Computed values

Formula; Symmetry; System; Method; Remark; Result
wurtzite AlN; P63mc; Ti on Al's site next to interstitial H, charge +1, spin 1/2, about Cs symmetry, nucleus: Al with 4 N at 1.86 to 1.98 Å and 1 H at 2.08 Å, 3.07 Å from the atom with the most spin; PBEsol on HSE06 geometries; this charge is never the stable one; "²⁷Al nuclear quadrupole coupling constant (NQCC) 12.1 MHz; N↑ − N↓ in the atom's Voronoi cell 0.007 electrons"
sapphire (aluminium oxide); -; Zr-Si pair (Zr_{Al}–Si_{Al}), charge +1, spin 1/2, about C1 symmetry, nucleus: Al with 6 O at 1.84 to 1.98 Å, 3.57 Å from the atom with the most spin; DD-PBE0 on HSE06 geometries; "this charge is never the stable one; the sign means little, as η is near 1"; ²⁷Al nuclear quadrupole coupling constant (NQCC) -2.64 MHz